First-principles data

| Crystal | System | Theory | Remark | Result |
|---|---|---|---|---|
| bare RuAl(110) | surface Ru atom (bonded to 6 Al and 4 Ru, and to Cl of the adsorbate; 0.2 Å above the adsorbate-free surface's top heavy atom; one of 4 alike) beside intact adsorbed WCl5, coverage 1.00 per nm² | PBEsol ΔSCF on r²SCAN+rVV10 geometries | its lab check passed, but had no case like this; its calibration, in a metal, may not carry over; at best metastable, as a reacted form is lower | Fermi-referenced Ru 3d5/2 XPS binding energy calibrated to a single measured peak 278.96 eV |
| Ru(0001), with a quarter layer of O in hcp hollows (2×2) | surface Ru atom (bonded to O and 9 Ru, and to C of the adsorbate; 1.1 Å below the adsorbate-free surface's top heavy atom; one of 2 alike) beside reacted RuCpEt(CO)2 (split into C7H5O2Ru (on Ru) and C2H5 (on Ru)), coverage 0.99 per nm² | PBEsol ΔSCF on r²SCAN+rVV10 geometries | its lab check passed, but had no case like this; other products may be lower | Fermi-referenced Ru 3d5/2 XPS binding energy calibrated to a single measured peak 280.18 eV; ΔE_B(Ru 3d5/2) relative to the substrate line 0.19 eV |